First-principles data

formula; space group; case; functional; remark; result
BaPd2Al5; Immm, no. 71; neutral palladium vacancy (V_Pd), supercell of 32 atoms; DFT-r2SCAN; -; "mean outward displacement of first-shell atoms from the defect site -0.030 angstrom; largest displacement of a host atom 0.317 angstrom"
inverse spinel nickel aluminate; Imma, no. 74; neutral aluminum vacancy (V_Al) (6-fold site), supercell of 28 atoms; DFT-r2SCAN; -; "mean outward displacement of first-shell atoms from the defect site 0.177 angstrom; largest displacement of a host atom 0.316 angstrom"
ScHfCo2; P4/mmm; neutral Hf vacancy, 32-atom cell; DFT-r2SCAN; -; "mean outward displacement of first-shell atoms from the defect site 0.089 angstrom; largest displacement of a host atom 0.154 angstrom"
ZrPtSe2Te2; P3m1, no. 156; neutral zirconium vacancy (V_Zr) (next to 3 Se and 3 Te), supercell of 36 atoms; r2SCAN+rVV10; -; "mean outward displacement of first-shell atoms from the defect site -0.017 angstrom; largest displacement of a host atom 0.418 angstrom"
NbVC; P3m1, no. 156; neutral niobium vacancy (Vac_Nb) (site 1 of 3), supercell of 36 atoms; DFT-r2SCAN; -; "mean outward displacement of first-shell atoms from the defect site 0.032 angstrom; largest displacement of a host atom 0.082 angstrom"
PtPd; P-6m2, no. 187; neutral palladium antisite on the platinum site (Pd_Pt), supercell of 36 atoms; DFT-r2SCAN; -; "mean outward displacement of first-shell atoms from the defect site -0.001 angstrom; largest displacement of a host atom 0.005 angstrom"
Hf2CoCu3Al2; P3m1, no. 156; neutral cobalt vacancy (V_Co), supercell of 32 atoms; DFT-r2SCAN; -; "mean outward displacement of first-shell atoms from the defect site 0.018 angstrom; largest displacement of a host atom 0.100 angstrom"
MnNi6Zn; P4/mmm, no. 123; neutral nickel vacancy (V_Ni) (site 1 of 2), supercell of 32 atoms; DFT-r2SCAN; -; "mean outward displacement of first-shell atoms from the defect site -0.018 angstrom; largest displacement of a host atom 0.059 angstrom"
LiTaCoAl; F-43m, no. 216; neutral aluminum antisite on the tantalum site (Al_Ta), supercell of 32 atoms; DFT-r2SCAN; -; "mean outward displacement of first-shell atoms from the defect site -0.020 angstrom; largest displacement of a host atom 0.101 angstrom"
V6MnIn; Pm-3; neutral V-on-Mn antisite, 32-atom cell; DFT-r2SCAN; -; "mean outward displacement of first-shell atoms from the defect site 0.039 angstrom; largest displacement of a host atom 0.040 angstrom"
ordered Cd0.625Hg0.375Te; P-4, no. 81; neutral cadmium vacancy (V_Cd) (site 2 of 4), supercell of 32 atoms; DFT-r2SCAN; -; "mean outward displacement of first-shell atoms from the defect site -0.243 angstrom; largest displacement of a host atom 0.248 angstrom"
Mg2CoWO6; R3, no. 146; neutral oxygen vacancy (V_O) (site 1 of 2), supercell of 40 atoms; DFT-HSE06; doubtful; "mean outward displacement of first-shell atoms from the defect site 0.069 angstrom; largest displacement of a host atom 0.151 angstrom"
Ca2Cu4Si3P; P4mm, no. 99; neutral copper antisite on the silicon site (Cu_Si) (site 3 of 3), supercell of 40 atoms; DFT-r2SCAN; -; "mean outward displacement of first-shell atoms from the defect site 0.062 angstrom; largest displacement of a host atom 0.074 angstrom"
Sr2NiGe; R3m, no. 160; neutral nickel antisite on the germanium site (Ni_Ge), supercell of 28 atoms; DFT-r2SCAN; -; "mean outward displacement of first-shell atoms from the defect site -0.020 angstrom; largest displacement of a host atom 0.062 angstrom"
Pb7S4Se3; P1, no. 1; neutral selenium antisite on the sulfur site (Se_S) (site 3 of 4), supercell of 28 atoms; DFT-PBEsol; doubtful: the cell, or its vacuum, may be too small for this result; mean outward displacement of first-shell atoms from the defect site 0.028 angstrom
TiMnO4; P2/c; neutral Mn-on-Ti antisite, 24-atom cell; DFT-r2SCAN; not the ground state; "mean outward displacement of first-shell atoms from the defect site -0.037 angstrom; largest displacement of a host atom 0.048 angstrom"